* (112) In₂SnO₅ surface (I4₁/amd): r2SCAN surface energy 1.0 J/m²
* (30-34) TaAl₅ surface (P6₃22): r²SCAN+rVV10 surface energy 1.8 J/m²
* NbO(AsO₄) (Cc), (22-1) face: r2SCAN (remark: may be polar) surface energy 1.1 J/m²
* (010) SrGa₂O₄ surface (P2₁/c): r2SCAN surface energy 1.2 J/m²
* KAlF4 (P4/mbm), (001) surface: r²SCAN+rVV10 surface energy 0.4 J/m²
* Hf3Zr9O4 (R32), (01-12) surface: r2SCAN surface energy 2.1 J/m²
* (201) Lu₃HfAs₄ surface (Cmmm): r2SCAN surface energy 0.8 J/m²
* TiTaC2 (R-3m), (10-14) surface: r2SCAN surface energy 1.7 J/m²
* (20-1) Pd₅Si surface (C2/m): r2SCAN surface energy 1.6 J/m²
* (211) CaMg₄Au₂ surface (P4₂/mnm): r2SCAN surface energy 0.8 J/m²
* (11-20) YRh₃ surface (P6₃/mmc): r2SCAN surface energy 2.0 J/m²
* (100) CsCl-type ScCu surface: r²SCAN+rVV10 surface energy 1.9 J/m²
* Fe5B3 (I4/mcm), (112) surface: r2SCAN surface energy 2.7 J/m²
* (110) InSe surface (I4/mmm): r²SCAN+rVV10 surface energy 0.4 J/m²
* (110) CoPd₂ surface (Immm): r2SCAN surface energy 1.6 J/m²
* (30-31) LuCo₃Be₂ surface (P6/mmm): PBEsol surface energy 2.6 J/m²
* PbGe(BO3)2 (R-3), (0001) surface: r2SCAN surface energy 0.5 J/m²
* (31-42) ternary skutterudite Ge₃Ir₂S₃ surface: r²SCAN+rVV10 surface energy 1.5 J/m²
* (101) SmZnAsO surface (P4/nmm): r2SCAN surface energy 0.9 J/m²
* Ge5Te6 (C2/m), (010) surface: r2SCAN surface energy 0.1 J/m²
* (210) TiMo₇ surface (P4/mmm): r2SCAN surface energy 3.3 J/m²
* (021) La₂Pd₄Cu₃ surface (Cmce): r2SCAN surface energy 1.2 J/m²
* (11-22) CaBeGe surface (P-6m2): r2SCAN surface energy 1.1 J/m²
* (111) Ru₃Ge₇ surface (Im-3m): PBEsol surface energy 1.3 J/m²